{"formula": "CuBO₂", "sg": "I4̄2d", "xc": "r2SCAN", "formation enthalpy [eV atom⁻¹]": -1.6}
{"formula": "RaAg2GeS4", "sg": "Ama2", "xc": "r²SCAN+rVV10", "magnetic moment [μ_B/atom]": 0.0}